Calculated properties

r2SCAN+rVV10 with HSE06 band edges gives F on Te's site in Sr3TeS2 [Immm] (in the growth that favours it most) a formation energy with Fermi level in mid gap of -0.23 eV.
r2SCAN+U predicts that the (010) surface of CrNbO4 [C2/m] (ending in CrNbO4 over CrNbO4) has a moment within spheres of topmost atoms (Cr) of 2.37 μB.
r²SCAN gives the (010) surface of Mn5B6 [Cmmm] (ending in Mn over B and B) a mean surface energy of 2.32 J/m² and a mean tensile surface stress averaged over directions of 0.2 N/m.
HSE gives a vacancy of As next to a vacancy of Ga in CuAu-I ordered InGaAs2 [P-4m2] (an ordered alloy) (remark: v_Ga can rearrange into a lower defect) a binding energy (positive if they attract) (Fermi level at the valence band's top) of 1.81 eV, a binding energy (positive if they attract) (Fermi level at mid-gap) of 1.81 eV, a binding energy (positive if they attract) (Fermi level at the conduction band's bottom) of 1.79 eV and a binding energy (positive if they attract) (between neutral defects) of 2.44 eV.
HSE gives the (0001) surface of BaAl2Sb2O7 [R32] (ending in half a plane of Ba over 3 O, from the bulk band edges) an electron affinity of 0.97 eV.
r2SCAN+U gives the (100) face of BaCo(SeO3)2 [Pnma] (top layer SeO2, then O, from the bulk band edges) an ionization potential of 6.47 eV.
r2SCAN+rVV10 with HSE06 band edges gives interstitial H in Bi6WO12 [R-3] a transition level above valence band (+1/-1) of 2.76 eV and a transition level below conduction band (+1/-1) of 0.57 eV.
r2SCAN with HSE06 band edges gives N_O in ScAlTeO6 [P-31c] (under the most favorable growth conditions for the defect) a formation energy with Fermi level in mid gap of 4.20 eV.
r²SCAN predicts that the random-alloy phase of Y0.75Al0.25B2 [P6/mmm] has a volume of 11.6 Å³ per atom.
r2SCAN+U predicts that the (010) surface of FeB2O4 [P-1] (ending in O over B) has an empty surface states below conduction bottom of 0.19 eV and a tensile surface stress averaged over directions of 0.4 N/m.
r2SCAN with HSE06 band edges gives N_O in LaGaOS2 [Pbcm] (remark: further charges may be stable) an emission width at 300 K (electron capture at charge 0) of 0.53 eV.
r2SCAN+rVV10 with HSE06 band edges predicts that V_Au in K2AuP [Cmcm] (under the most favorable growth conditions for the defect) has a formation energy with Fermi level in mid gap of 0.80 eV.